Sm2O2(CN2) (space group P-3m1), interstitial H (H_i), under the most favorable growth conditions for the defect by r²SCAN with HSE06 band edges → formation energy with the Fermi level at midgap 1.70 eV
Bi7Nb3O18 (space group P1), Cl substitutional on O (ClO), under growth conditions most conducive to the defect, on the 1a site at (0.12, 0.5, 0.43) by r²SCAN with HSE06 band edges (remark: further charges may be stable) → formation energy with the Fermi level at midgap 1.60 eV
CuGa2AsS2 (space group I-4m2), F substitutional on S (FS), under the most favorable growth conditions for the defect by r²SCAN with HSE06 band edges (remark: further charges may be stable) → formation energy with the Fermi level at midgap 1.52 eV
Hg4BeSe5 (space group I-4), V on Hg's site, in the growth that favours it most by r²SCAN+rVV10 with HSE06 band edges (remark: further charges may be stable) → formation energy with the Fermi level at midgap 0.48 eV
Sr2RhTaO6 (space group I4/m), Sr on Rh's site, in the growth that favours it most by r²SCAN with HSE06 band edges (remark: further charges may be stable) → formation energy with the Fermi level at midgap 1.49 eV
InSb2S4Cl (space group C2/m), N substitutional on S (NS), Wyckoff 4i, x = 0.4, y = 0, z = 0.98, growth conditions giving the defect its lowest formation energy by r²SCAN+rVV10 with HSE06 band edges → formation energy with the Fermi level at midgap 2.11 eV
MgHgCd2Se4 (space group I-42m), F on Se's site, in the growth that favours it most by r²SCAN+rVV10 with HSE06 band edges → formation energy with the Fermi level at midgap 1.67 eV
tetragonal bismuth oxychloride, O monovacancy (VO), under the most favorable growth conditions for the defect by r²SCAN+rVV10 with HSE06 band edges (remark: further charges may be stable) → formation energy with the Fermi level at midgap 0.15 eV
HgCd3Cl8 (space group R-3m), O substitutional on Cl (OCl), Wyck. 18h, x/a = 0.16, y/b = 0.84, z/c = 0.58, μ_i fixed by equilibrium with the decomposition phases by r²SCAN+rVV10 with HSE06 band edges → formation energy with the Fermi level at midgap 1.90 eV
Ag2BeSnSe4 (space group I-4), Al substitutional on Sn (AlSn), under the most favorable growth conditions for the defect by r²SCAN+rVV10 with HSE06 band edges → formation energy with the Fermi level at midgap 0.18 eV
La3YO6 (space group R-3), interstitial Y, in the growth that favours it most by r²SCAN with HSE06 band edges (remark: further charges may be stable) → formation energy with the Fermi level at midgap -1.52 eV
RbSbS2 (space group P-1), F substitutional on S (FS), Wyckoff 2i, x = 0.33, y = 0.98, z = 0.37, growth conditions giving the defect its lowest formation energy by r²SCAN+rVV10 with HSE06 band edges → formation energy with the Fermi level at midgap 0.67 eV